Formula, Space group, Case, Theory, N(E) within ~0.4 eV of E_F [states/eV per atom]
Pt2S2SeTe, P2/m, "neutral Te vacancy, 24-atom cell", r2SCAN+rVV10, 0.237